compound & space group & case & functional & remark & surface energy [J/m2] \\
\hline
HfN$_{4}$Zr$_{2}$ (100) & Pnma, No. 62 & - & r²SCAN & - & 1.44 \\
double perovskite Ca$_{2}$NiO$_{6}$W (010) & - & - & r2SCAN+U & - & 1.17 \\
GdMgSn (001) & I4/mmm, No. 139 & - & r²SCAN & - & 0.77 \\
Ca3Sn2O7 & Cmc21 & (110) surface & r2SCAN+rVV10 & - & 1.47 \\
As$_{2}$Ba$_{3}$P (11$\bar{2}$0) & P$\bar{6}$2m, No. 189 & - & r²SCAN & may be polar & 0.69 \\
CaAg4Al8 & I4/mmm & (112) surface & r²SCAN & - & 0.95 \\
CaLiP (201) & Pnma, No. 62 & - & r²SCAN & - & 0.99 \\
double perovskite MnMoO$_{6}$Sr$_{2}$ (011) & P2$_{1}$/c, No. 14 & - & r2SCAN+U & - & 1.11 \\
chalcopyrite CdSiAs2 & I-42d & (101) surface & r²SCAN & - & 0.77 \\
Si5O(PO4)6 & R-3 & (10-11) surface & r2SCAN+rVV10 & - & 1.45 \\
MgP$_{2}$Sn (103) & I$\bar{4}$2d, No. 122 & - & r2SCAN+rVV10 & - & 0.97 \\
Nb$_{2}$Te (001) & C2/m, No. 12 & - & r²SCAN & - & 0.43 \\